First-principles data

[GGA-PBEsol] α-cristobalite SiO2(101) with 4.9 single silanols per nm², band of the O-H stretch of OH bonded to Hf and Si (one mode per cell) at the reacting site after the step O-Hf(OMe)3* + H2O → O-Hf(OH)(OMe)2* + MeOH (earlier: Hf(OMe)4 monomer binds at O-H and loses OMe as MeOH), 1.6 nm² cell (remark: such values missed their lab check in r2SCAN+rVV10; the product may have lower forms): harmonic frequency = 3534 cm-1